Computed values

- InMg₂AgTe₄ [#121]: DFT (r2SCAN) electron-phonon coupling strength calculated with r2SCAN at a hole concentration of 0.1 per atom 0.56, ω_log (r2SCAN, 0.1 holes/atom) 4.1 meV, Tc (anisotropic, r2SCAN, 0.1 holes/atom) 0.7 K, superconducting Tc at 0.1 holes/atom (r2SCAN) 0.7 K
- AlZnSbTe [#160]: DFT (r2SCAN) electron-phonon coupling strength calculated with r2SCAN at a hole concentration of 0.1 per atom 0.38, ω_log (r2SCAN, 0.1 holes/atom) 12.9 meV, Tc (anisotropic, r2SCAN, 0.1 holes/atom) 0.4 K, superconducting Tc at 0.1 holes/atom (r2SCAN) 0.3 K
- CdCu₂SiTe₂Se₂ [#42]: DFT (r2SCAN) electron-phonon coupling strength calculated with r2SCAN at a hole concentration of 0.1 per atom 0.24, ω_log (r2SCAN, 0.1 holes/atom) 9.7 meV, Tc (anisotropic, r2SCAN, 0.1 holes/atom) 0.0 K, superconducting Tc at 0.1 holes/atom (r2SCAN) 0.0 K
- Ga₄CdAs₄S [#160]: DFT (r2SCAN) electron-phonon coupling strength calculated with r2SCAN at a hole concentration of 0.1 per atom 0.38, ω_log (r2SCAN, 0.1 holes/atom) 15.2 meV, Tc (anisotropic, r2SCAN, 0.1 holes/atom) 0.4 K, superconducting Tc at 0.1 holes/atom (r2SCAN) 0.4 K
- ordered Mg₀.₅Hg₀.₅SnAs₂ [#82]: DFT (r2SCAN) electron-phonon coupling strength calculated with r2SCAN at a hole concentration of 0.1 per atom 0.44, ω_log (r2SCAN, 0.1 holes/atom) 8.1 meV, Tc (anisotropic, r2SCAN, 0.1 holes/atom) 0.5 K, superconducting Tc at 0.1 holes/atom (r2SCAN) 0.5 K
- TaRhSn [F-43m]: DFT (r2SCAN) electron-phonon coupling strength calculated with r2SCAN at a hole concentration of 0.1 per atom 0.69, ω_log (r2SCAN, 0.1 holes/atom) 14.5 meV, Tc (anisotropic, r2SCAN, 0.1 holes/atom) 5.7 K, superconducting Tc at 0.1 holes/atom (r2SCAN) 5.3 K
- CdCu₂GeTe₂S₂ [#5]: DFT (r2SCAN) electron-phonon coupling strength calculated with r2SCAN at a hole concentration of 0.1 per atom 0.29, ω_log (r2SCAN, 0.1 holes/atom) 11.3 meV, Tc (anisotropic, r2SCAN, 0.1 holes/atom) 0.0 K, superconducting Tc at 0.1 holes/atom (r2SCAN) 0.0 K
- Ag2HgGeSeS3 [Cm]: DFT (r2SCAN) electron-phonon coupling strength calculated with r2SCAN at a hole concentration of 0.1 per atom 0.47, ω_log (r2SCAN, 0.1 holes/atom) 6.7 meV, Tc (anisotropic, r2SCAN, 0.1 holes/atom) 0.7 K, superconducting Tc at 0.1 holes/atom (r2SCAN) 0.6 K
- As₂SeS₂ [#14]: DFT (r2SCAN) electron-phonon coupling strength calculated with r2SCAN at a hole concentration of 0.1 per atom 1.06, ω_log (r2SCAN, 0.1 holes/atom) 6.6 meV, Tc (anisotropic, r2SCAN, 0.1 holes/atom) 5.9 K, superconducting Tc at 0.1 holes/atom (r2SCAN) 5.7 K
- SnZnSbP [#9]: DFT (r2SCAN) electron-phonon coupling strength calculated with r2SCAN at a hole concentration of 0.1 per atom 0.40, ω_log (r2SCAN, 0.1 holes/atom) 11.8 meV, Tc (anisotropic, r2SCAN, 0.1 holes/atom) 0.5 K, superconducting Tc at 0.1 holes/atom (r2SCAN) 0.5 K
- HgAg₂GeS₄ [#121]: DFT (r2SCAN) electron-phonon coupling strength calculated with r2SCAN at a hole concentration of 0.1 per atom 0.48, ω_log (r2SCAN, 0.1 holes/atom) 8.4 meV, Tc (anisotropic, r2SCAN, 0.1 holes/atom) 0.9 K, superconducting Tc at 0.1 holes/atom (r2SCAN) 0.8 K
- CdAs2 [I4122]: DFT (r2SCAN) electron-phonon coupling strength calculated with r2SCAN at a hole concentration of 0.1 per atom 1.22, ω_log (r2SCAN, 0.1 holes/atom) 7.8 meV, Tc (anisotropic, r2SCAN, 0.1 holes/atom) 8.7 K, superconducting Tc at 0.1 holes/atom (r2SCAN) 8.5 K